Simulation summary

Calculations on C-site Pd in ditungsten carbide (W2C) in P-31m (lowest-energy inequivalent site) with PBEsol on r²SCAN geometries (remark: not checked against measurements) yield a solution energy (against bulk Pd and diamond) of 5.09 eV.